DFT results

Ba1 Pt1 Sn2 (space group No. 63)
functional: r²SCAN
n(Sn 5p) per atom summed over filled states: 3.0
occupied Sn 5p band centre relative to E_F: -2.91 eV

Al2 Ga5 Zn2 (space group No. 46)
functional: r²SCAN
n(Zn 3d) per atom summed over filled states: 9.9
occupied Zn 3d band centre relative to E_F: -7.74 eV
n(Ga 4s) per atom summed over filled states: 1.2
occupied Ga 4s band centre relative to E_F: -5.94 eV
n(Ga 4p) per atom summed over filled states: 2.2
occupied Ga 4p band centre relative to E_F: -3.84 eV

Ga1 In4 Rh1 Y1 (space group No. 123)
functional: r²SCAN
n(In 5p) per atom summed over filled states: 1.9
occupied In 5p band centre relative to E_F: -3.50 eV
n(Ga 4s) per atom summed over filled states: 1.2
occupied Ga 4s band centre relative to E_F: -6.20 eV
n(Ga 4p) per atom summed over filled states: 2.1
occupied Ga 4p band centre relative to E_F: -3.02 eV

C₉H₁₃N₅O₅ (space group No. 4)
functional: r2SCAN+rVV10
n(N 2p) per atom summed over filled states: 3.5
occupied N 2p band center relative to the valence band maximum: -5.02 eV

magnesium sulfite (MgSO₃) (space group No. 14)
functional: r²SCAN
n(S 3p) per atom summed over filled states: 2.1
occupied S 3p band center relative to the valence band maximum: -5.26 eV
n(O 2p) per atom summed over filled states: 5.0
occupied O 2p band center relative to the valence band maximum: -3.68 eV

MgZnSi₂O₆ orthopyroxene
functional: r²SCAN
n(Zn 3d) per atom summed over filled states: 9.9
occupied Zn 3d band center relative to the valence band maximum: -4.06 eV
n(Si 3p) per atom summed over filled states: 0.9
occupied Si 3p band center relative to the valence band maximum: -4.50 eV
n(O 2p) per atom summed over filled states: 5.3
occupied O 2p band center relative to the valence band maximum: -2.73 eV

C₇H₆CuIN₄ (space group No. 2)
functional: r2SCAN+rVV10
n(H 1s) per atom summed over filled states: 0.6
occupied H 1s band center relative to the valence band maximum: -7.61 eV
n(I 5p) per atom summed over filled states: 5.6
occupied I 5p band center relative to the valence band maximum: -2.27 eV

Ag3 F12 Sb1 (space group No. 2)
functional: r²SCAN
n(F 2p) per atom summed over filled states: 5.6
occupied F 2p band center relative to the valence band maximum: -3.63 eV